1. alpha-cristobalite SiO2 (101) surface carrying 4.9 × 10¹⁴ single silanols/cm², band of the rock of CH3 bonded to C (mixed with the C-O stretch of O bonded to C and Hf; the 2nd highest in wavenumber of 5 such; 2 modes per cell) at the reacting site after the step O-H* + Hf(OiPr)4 → O-Hf(OiPr)3* + iPrOH, 1.6 nm² cell: GGA-PBEsol (remark: not checked against measurements; another conformer than in r2SCAN+rVV10; the product may have lower forms) IR intensity per cell with the field normal to the surface 9.8 km/mol